First-principles data

crystal, symmetry, system, method, result
cubic ordered Ge0.5Si0.5F4, P-43m, -, rev-vdW-DF2, calculated band gap E_g 6.09 eV
cubic Zr2RuCd, Fm-3m, "(100) surface plane, another cut", r2SCAN meta-GGA, surface energy 1.67 J m⁻²
cubic BaLaMgRuO6, F-43m, -, r2SCAN meta-GGA, E_f -2.63 eV/atom
SrAu2, P6/mmm, -, DFT (PBE), density 10.18 g/cm3; formation energy ΔE_cp relative to the most competing phases -96 meV atom⁻¹; atomization energy per atom 3.31 eV/atom; N(E_F) 0.31 per eV per atom
monoclinic AgLa2CoO6, P2_1/c, -, DFT (PBE), density 6.88 g/cm3; formation energy ΔE_cp relative to the most competing phases 48 meV atom⁻¹; atomization energy per atom 5.47 eV/atom; N(E_F) 0.58 per eV per atom
Li3(BH4)I2, Cmc21, -, DFT (PBE), E_f -0.69 eV/atom
LiBPO4F, P21, compare: mixture, DFT (PBEsol), DFT energy gap at the PBEsol level 6.54 eV
hexagonal RbHgBi, P6_3/mmc, -, r2SCAN meta-GGA, E_f -0.40 eV/atom
monoclinic Mn(HCO3)2, C2/c, -, r²SCAN+U+rVV10, magnetization M 0.00 Bohr magnetons per atom
Fe2VGa, Fm-3m, -, r2SCAN meta-GGA, magnetization M 0.00 Bohr magnetons per atom
Pb3W2Tc2O13, P1, -, r2SCAN meta-GGA, calculated band gap E_g 1.00 eV
rhombohedral Ce2Mn2Cu6Zn9, R-3m, -, r2SCAN meta-GGA, density 7.79 g/cm3; atomization energy per atom 2.89 eV/atom; N(E_F) 0.53 per eV per atom
TmMg3, Fm-3m, -, r2SCAN meta-GGA, Tm-d PDOS at the Fermi energy 1.06 per eV per Tm atom
tetragonal K2LaNbO4(O2), P-42_1m, -, r2SCAN meta-GGA, average volume per atom 16.2 Å³/atom
orthorhombic Rb2CuTaSe4, Fddd, -, DFT (PBE), E_f -0.98 eV/atom
tetragonal TmMn2Ge2, I4/mmm, -, r2SCAN meta-GGA, E_f -0.55 eV/atom